CH3-precovered (7.9 nm⁻²), Si-terminated TaSi2(10-12) with adsorbed SiH2Cl2, 1.53 nm² cell by rev-vdW-DF2 (remark: the surface itself rearranges; an adsorbed state may be short-lived; it may split as it lands; the layer has a lower arrangement that the search missed) => Cl-Si bond length within the adsorbate 2.06 Å, Si-H bond length within the adsorbate 1.48 Å
monoclinic zirconium oxide, Cl–Ca complex (Cl_O–Ca_Zr), charge 0, spin 1/2, on the O site with 3 Zr at a mean 2.09 Å, about C1 symmetry, nucleus: Zr with 7 O at 2.06 to 2.24 Å, 2.22 Å from the atom with the most spin by r2SCAN on HSE06 geometries (remark: this charge is never the stable one) => quadrupole coupling eQVzz/h of ⁹¹Zr -27.4 MHz, net spin on the atom (in its Voronoi cell) -0.010 electrons
theta-Al2O3 (C2/m), vacancy of O next to a vacancy of O, charge -1, spin 1/2, on the O site with 3 Al at a mean 1.83 Å and the O site with 3 Al at a mean 1.79 Å, about C1 symmetry, nucleus: Al with 3 O at 1.79 to 1.84 Å, 3.15 Å from the atom with the most spin by DD-PBE0 on HSE06 geometries => quadrupole coupling eQVzz/h of ²⁷Al 12.5 MHz, net spin on the atom (in its Voronoi cell) 0.141 electrons
hydroxylated (101) face of α-cristobalite SiO2 with 4.9 OH nm⁻² present as single silanols, band of the rock of CH3 bonded to N (mixed with the antisymmetric N-C stretch of CH3 bonded to N; the 2nd highest in wavenumber of 3 such; 8 modes per cell) at the reacting site before the step O-Mo(NMe2)3* → O-MoH(NMe2)2* + MeN=CH2 (earlier: Mo(NMe2)4 binds at O-H and loses NMe2 as HNMe2), 1.6 nm² cell by GGA-PBEsol (remark: not checked against measurements; rough, from few k-points) => infrared intensity (per cell, summed over both in-plane directions) 41 km/mol